First-principles data

compound; space group; method; min. optical phonon freq. at Γ (imag. as negative) [cm⁻¹]
TiSiC2; P-4m2, #115; PET-MAD-S 1.6 (machine-learned potential); 294.2
W3Ta5; Im-3m, #229; DFT-HSE06; 122.0